r2SCAN on r2SCAN+rVV10 geometries run on hydroxylated (111)-oriented MgO slab with 13.1 bridged OH groups per nm², Mg atom (in C5H5MgO3; bonded to C, and to 3 O of the surface) of the adsorbed product of the step O-Mg(C5H5)* + O3 → O-Mg(C5H5O3)* (earlier: MgCp2 binds at O-H and loses Cp as CpH), surface coverage 1.09 nm⁻² (remark: the product may have lower forms) finished: ground-state partial charge on Mg from Bader analysis = 1.62 e, final-state partial charge on Mg from Bader analysis, including the charge of the core hole = 2.10 e, increase in the adsorbate's Bader electron population with the core hole (an overestimate of the charge transfer) = 0.24